DFT (PBEsol) gives BiIn6Sb2Se3 (C2/m, monoclinic) a bulk modulus of 57 GPa.
DFT (PBEsol) predicts that the (100) face of AuSb (Pnma, orthorhombic) (t_film = 12.3 Å) has a mean distance to the nearest neighbour of 2.767 Å, a distance between the film's outermost nuclei of 10.60 Å and a shortest distance between two atoms of 2.729 Å.